Compound & Space group & Theory & Remark & Result \\
\hline
CaSrSi & F-43m, #216 & HSE12s & - & computed VBM–CBM gap 0.84 eV \\
Hf2Cu3Ga & R-3m, #166 & r²SCAN+D3(BJ)-ATM & - & V/N 15.0 A^3/atom \\
Sc2Au2SnGe & P-4m2 & DFT (r2SCAN) & - & in-plane (⊥ c) lattice thermal conductivity at 300 K 9.757 W/m-K; c-axis lattice thermal conductivity at 300 K 9.234 W/m-K \\
FeF4 & Cmmm, #65 & r²SCAN+rVV10 & not the ground state; doubtful: two programs disagree under rVV10 & computed VBM–CBM gap 0.96 eV \\